Computed values

Calculations on Sc6Y2Sb3As5 (Imm2, No. 44) with DFT (r2SCAN) yield an alloy formation enthalpy from the Cmmm parent compounds YSc3Sb4 and YSc3As4 of 62.08 meV atom⁻¹.